Simulation summary

According to HSE06@PBE, a 2D slab of OSn (biaxially strained in plane by +0.8%) has an electron affinity of 2.7 eV.

At the HSE06@PBE level, a sheet of SnSSe (remark: doubtful) shows an electron affinity of 5.2 eV.

At the DFT (r2SCAN) level, a sheet of Al2SeS (+1.5% biaxial strain in its plane) shows an electron affinity of 3.9 eV.

At the DFT (LDA) level, a 2D slab of ordered MoS1.5Se0.5 (remark: doubtful) shows an electron affinity of 4.1 eV.

At the hybrid DFT (HSE06) level, a 2D slab of GeS2 (biaxially strained in plane by +0.8%) shows an electron affinity of 4.0 eV.

At the DFT-PBE level, a 2D slab of Bi2SbScSe2Te4 (remark: doubtful) shows an electron affinity of 4.5 eV.

According to rev-vdW-DF2, a 2D slab of ordered Sn0.5Ge0.5Se0.5Te0.5 (remark: doubtful) has an electron affinity of 4.4 eV.

According to DFT (r2SCAN), a sheet of ZrNBr has an electron affinity of 4.6 eV.

At the rSCAN level, a 2D slab of SSeW (remark: doubtful) shows an electron affinity of 4.1 eV.

At the hybrid DFT (HSE06) level, a 2D slab of ordered Sn0.75Ge0.25S0.25Se0.5Te0.25 (remark: doubtful) shows an electron affinity of 3.3 eV.

According to WC, a 2D slab of ordered W0.5Mo0.5Se1.5Te0.5 (remark: doubtful) has an electron affinity of 4.0 eV.

At the PBEsol+SOC level, a 2D slab of ordered Sn0.5Ge0.5Se (biaxially strained in plane by +4%) (remark: doubtful) shows an electron affinity of 3.9 eV.